{"compound": "FO2Sb", "space_group": "Cc", "system": "N_O center, 4a site (0.24, 0.38, 0.26), in equilibrium with the host's decomposition products", "method": "r2SCAN with HSE06 band edges", "formation energy with Fermi level at valence band top (charge +3) [eV]": 0.62, "formation energy with Fermi level at valence band top (charge +2) [eV]": 1.69, "formation energy with Fermi level at valence band top (charge 0) [eV]": 4.98, "formation energy with Fermi level at valence band top (charge -1) [eV]": 8.07}
{"compound": "HgCdO2", "space_group": "C2/m", "system": "(100) surface, ending in O over HgCd, from the bulk band edges", "method": "HSE06", "electron affinity [eV]": 4.70}
{"compound": "PtSe", "space_group": "P42/mmc", "system": "(1 0 0) surface, terminated by half a plane of PtSe2, with Pt beneath", "method": "r2SCAN", "tensile surface stress averaged over directions [N/m]": -0.4}
{"compound": "SrGeO3", "space_group": "P-1", "system": "(001) surface, ending in 2 Sr over half a plane of O and O", "method": "r2SCAN", "filled surface states above valence top [eV]": 0.20, "tensile surface stress averaged over directions [N/m]": -0.2}
{"compound": "TlCuHfSe3", "space_group": "Cmcm", "system": "(041) surface, ending in half a plane of HfSe2 over Se", "method": "r2SCAN", "tensile surface stress averaged over directions [N/m]": 0.0}
{"compound": "H3O8VY3", "space_group": "P21/m", "system": "(1 2 -1) surface, terminated by H (out of O3H2), with OH, O3H (out of O3H2) and VO beneath, from the bulk band edges", "method": "r2SCAN+U", "ionization potential [eV]": 4.00}
{"compound": "delafossite copper indium oxide", "space_group": "R-3m", "system": "electron self-trapping", "method": "r2SCAN", "remark": "no self-trapped carrier was found", "trapping energy [eV]": 0.00}
{"compound": "GdTixGa1−xO3 (x = 0.25)", "space_group": "Pnma", "system": "random substitutional alloy", "method": "r2SCAN+U", "volume [Å³ per atom]": 11.4}